Simulation summary

a-InGaZnO4 cooled at a rate of 270 × 10¹² K/s, O atom (neighbours Ga at 1.89 Å (which has 4 O), In at 2.15 Å (6 O), In at 2.30 Å (5 O), In at 2.37 Å (4 O); 2.45 Å from the defect) at interstitial H (charge -1; as H on metal; nearest metals In at 1.9 Å, In at 1.9 Å, Zn at 2.9 Å, Ga at 3.1 Å and Zn at 3.7 Å) | LAK ΔSCF on r²SCAN geometries (remark: not checked against measurements; a learned potential made the glass; usually not the lowest form at this charge; without the cell's charged background, about 0.2 eV higher per unit of positive charge) | XPS chemical shift ΔEb of the O 1s level relative to its mean in the defect-free film: -0.34 eV